skutterudite Sn3Ir2S3 [R-3]
functional: r2SCAN
computed lowest direct bandgap: 0.96 eV

ZnIn2SnP4 [I-42m]
functional: r2SCAN
cell volume per atom: 24.2 A^3/atom

Na4Mn3Sb2O10 [P-1, #2]
functional: r2SCAN+U
cell volume per atom: 12.0 A^3/atom

Li4Mn3V3W2O16 [Cm, #8]
functional: r2SCAN+U
ρ: 5.33 g/cc
energy relative to competing phases: 60 meV/atom